compound	symmetry	case	functional	remark	result	experiment
Ru3Rh	Pmmn	-	PBEsol	-	theoretical band gap 0.00 eV	-
hafnium zirconium tin selenide HfZr$_{2}$SnSe$_{8}$	C2/m	nanosheet, 2 layers thick	PBE+D3(BJ)	-	work function 5.63 eV	-
Co$_{2}$Pd intermetallic	P-3m1	(11-20)-oriented surface, 3.8 Å thin film	LDA	-	work function 4.95 eV	-
beta-NaFeO2-type LiInSe$_{2}$(010) surface	-	8.4 Å thin film	rev-vdW-DF2	-	ionization energy 6.15 eV	-
CuPt-ordered Ga$_{2}$AsSb(11-20) surface	R3m	8.5 Å thin film	PBE	-	theoretical band gap 0.79 eV	bulk GaAs0.5Sb0.5 (alloy, F-43m): band gap 0.81 eV
SnGeSe$_{2}$	Pmn2$_{1}$	I-on-Se substitution (next to 3 Sn), substitution level 1/16	rev-vdW-DF2	doubtful	substitution energy 0.24 eV	-
Hg3Zn2SeTe4	R3m	-	MACE-MPA-0 (machine-learned potential)	-	formation energy -0.29 eV/atom	-
B27 TiSi	-	neutral vacant Si site, supercell size: 32 atoms	r²SCAN	-	density of states within about 0.4 eV of the Fermi level 0.536 states/eV per atom	-
FeB-type TiB	-	W-on-Ti substitution, substitution level 1/16	PBEsol	-	density of states within about 0.4 eV of the Fermi level 0.487 states/eV per atom	-
TaNbRu$_{2}$ intermetallic	P4/mmm	(110)-oriented surface, 6.4 Å thin film	r²SCAN	-	work function 4.62 eV	-
cobalt copper silicide CoCuSi$_{2}$	Pmn2$_{1}$	-	MACE-MPA-0 (machine-learned potential)	-	volume 12.5 Å³/atom	-
NiAs-type VP(10-10) surface	-	10.7 Å thin film	PBE	-	density of states within about 0.2 eV of the Fermi level 0.870 states/eV per atom	-